Calculations on ordered Ge0.125Si0.875 in No. 160 (-1% (0001) biaxial strain) with GFN1-xTB (tight binding) yield a calculated E_g^dir of 1.064 eV.

With DFT-LDA, we obtain for PbSnSeTe in P4/mmm (at 4 GPa) a lattice parameter a of 4.260 angstrom, a lattice parameter c of 5.998 angstrom, a density of 8.123 g/cm^3, an average nearest-neighbour interatomic distance of 2.999 angstrom, a smallest first-neighbour distance of tellurium of 2.999 angstrom and a longest Te–X distance (X = first-shell neighbor) of 3.012 angstrom.

With WC, we obtain for CaZn3O4 in No. 38 an effective mass of electrons of 0.24 m_e.

With GFN1-xTB (tight binding), we obtain for Si3Ge2Sn in No. 156 a lowest q = 0 optical phonon frequency ν_opt (minus sign if imaginary) of 21.29 cm^-1.

With GGA-PBE, we obtain for CdZn3S2Se2 in No. 156 (remark: doubtful) a one-third of the trace of the high-frequency dielectric tensor of 6.934 and a long-wavelength refractive index n_∞ averaged over polarisation directions of 2.633.

With GGA-PBEsol, we obtain for GeSi2O6 in No. 5 (under uniaxial strain of +2.4% in the [001] direction, other dimensions fixed) an average nearest-neighbour interatomic distance of 1.640 angstrom, a smallest first-neighbour distance of silicon of 1.623 angstrom and a longest Si–X distance (X = first-shell neighbor) of 1.632 angstrom.

With CHGNet 0.3.0 (machine-learned potential), we obtain for a sheet of VSe2 an average in-plane Young's modulus Y_2D of 36.75 N/m.

Calculations on Zr5Mn5Si6 in No. 157 with r2SCAN meta-GGA yield a net magnetization of 0.8 μB/atom.